crystal & space group & functional & result \\
\hline
RbSmO2 & R-3m & r2SCAN & formation energy -2.9 eV/atom \\
BeMnSiTe4 & I-4 & r2SCAN+rVV10 & volume 29 Å³/atom \\
Ba4Cr2WMoO12 & R-3m & r2SCAN+U & density 7.19 g/cm³ \\
ZrNbSb & I4/mmm & r2SCAN & calculated band gap 0.0 eV \\